First-principles data

Formula, Space group, System, Method, Remark, Result
Mg3TeO6, R-3, "Sb on Te's site, site 3a at 0 0 0, in the growth that favours it most", r2SCAN with HSE06 band edges, further charges may be stable, formation energy with the Fermi level at midgap 0.59 eV
B20 RuSi, -, "(111)-oriented surface, a half-occupied layer of Ru termination above Si", r2SCAN, -, work function Φ 4.80 eV
YZnPO, "R-3m, rhombohedral", "(10-11)-oriented surface, Zn termination above P and O", r2SCAN, -, offset of the empty surface band minimum below the bulk CBM 1.10 eV; average surface stress (fxx + fyy)/2 (positive in tension) 0.3 N/m
La2Pd4P3, "I-4m2, tetragonal", "(114)-oriented surface, Pd termination above P", r2SCAN, -, average surface stress (fxx + fyy)/2 (positive in tension) 1.2 N/m
MgTe1−xSex (x = 0.756), "F-43m, cubic", random substitutional alloy, HSE06, -, calculated band-gap energy 3.09 eV
AgC2S2O6F6, P-1, "(001) surface, ending in 2 F over F", r2SCAN+rVV10, -, E_surf 0.08 J/m^2
Ag2GeTeS2, Imm2, N on S's site, r2SCAN+rVV10 with HSE06 band edges, -, unpaired electron number in the q = 0 state 1; unpaired electron number in the q = -1 state 0.00
Pt3In7, "Im-3m, cubic", "(110)-oriented surface, In termination above Pt and, on the other side, Pt termination above In", r2SCAN, -, mean E_surf 0.98 J/m^2; azimuthally averaged mean surface stress (tensile > 0) 0.5 N/m
zinc-blende ZnS, -, "Mo_{i} diffusion, +3 charge state, unpaired electrons: 3", RPA+ on r2SCAN's orbitals, this method missed its lab check, migration energy barrier for 3D percolation 1.52 eV
Bi10Te3, "R-3m, rhombohedral", "(0001)-oriented surface, Te termination above Bi", r2SCAN+rVV10, -, work function Φ 4.53 eV
CdMoTeO6, P-421m, Te on Mo's site, HSE06, -, E(+2/0) - E_VBM 1.15 eV; E_CBM - E(+2/0) 3.18 eV; E(0/−2) - E_VBM 2.73 eV; E_CBM - E(0/−2) 1.60 eV
ordered Mg0.5Zn0.5Se0.5S0.5, "R3m, rhombohedral", "(11-20)-oriented surface, MgZnSeS termination above MgZnSeS, from the bulk band edges", r2SCAN, -, ionisation energy 6.09 eV